Computed values

Al2Zr9Sc (#123), (113)-oriented surface | DFT (r2SCAN) | vacuum work function 4.1 eV
AlCo4Fe (#156), (11-20)-oriented surface | DFT (r2SCAN) | vacuum work function 4.9 eV
MnIr4 (I4/m), (231) surface | DFT (PBEsol) | vacuum work function 5.0 eV
CsCl-type HgCa, (110)-oriented surface | DFT (r2SCAN) | vacuum work function 3.2 eV
Ni2Mg2H5 (#123), (103)-oriented surface, no spin | DFT (r2SCAN) | vacuum work function 3.5 eV
IrFe2 (#139), (110)-oriented surface | DFT (r2SCAN) | vacuum work function 4.9 eV
Pd3RaP2 (#12), (40-1)-oriented surface | DFT (r2SCAN) | vacuum work function 3.9 eV
Ga4V2Hf (#139), (101)-oriented surface | DFT (r2SCAN) | vacuum work function 4.6 eV
Os3Mn (#194), (20-21)-oriented surface | DFT (r2SCAN) | vacuum work function 5.0 eV
Pb3Zr5 (#193), (10-10)-oriented surface | DFT (r2SCAN) | vacuum work function 4.2 eV
La3Ni4Ga4 (I-43m), (110) surface | DFT (r2SCAN) | vacuum work function 2.6 eV
Co2Si-type dinickel germanide, (100)-oriented surface, no spin | DFT (r2SCAN) | vacuum work function 4.8 eV
Rh3Ru2FeSc2B2 (#55), (101)-oriented surface | DFT (r2SCAN) | vacuum work function 3.7 eV
InLa4 (#87), (001)-oriented surface | DFT (r2SCAN) | vacuum work function 2.9 eV
GaMnSi (#129), (111)-oriented surface | DFT (r2SCAN) | vacuum work function 4.5 eV
AlTh3C3 (#123), (111)-oriented surface | DFT (r2SCAN) | vacuum work function 2.8 eV